[r2SCAN+rVV10+SOC] FrCsAt2 (P4/mmm), biaxially strained by -0.8% in the (001) plane: calculated minimum direct energy gap = 2.583 eV
[vdW-DF-cx] SrCdIn (C2/m): volume = 28.5 Å^3/atom
[DFT (r2SCAN)] ilmenite-type CuVO3 (R-3): lattice parameter a = 4.929 Å, lattice parameter c = 14.06 Å, mass per unit volume = 5.473 g/cm3, mean NN distance = 1.823 Å, mean nearest-neighbour (NN) distance of copper for a coordination number of 6 = 2.131 Å
[hybrid DFT (HSE06)] ordered Cu2Sn0.5Si0.5S3 (Cm): E_f = -0.50 eV per atom
[DFT (r2SCAN)] CaLaRu2Sn2 (P4mm): c-axis resistivity scaling figure of merit (ρ0λ) = 36.15 10⁻¹⁶ Ω m²
[rev-vdW-DF2] LuAlNb2O8 (Cm) (remark: doubtful: it includes the strain energy of another functional's geometry): E_f = -3.00 eV per atom
[vdW-DF2] KGaGeS4 (I-4): θD from elastic constants = 238.8 K
[rev-vdW-DF2] Nb2Te (P4/nmm): D(E) averaged from about 0.4 eV below to about 0.4 eV above EF = 0.673 states/eV per atom